orthorhombic KCO2F (Pnma); PBE0; calculated bandgap energy 7.86 eV
trigonal Au3NbTe4 (P-3m1); hybrid DFT (HSE06); calculated bandgap energy 0.00 eV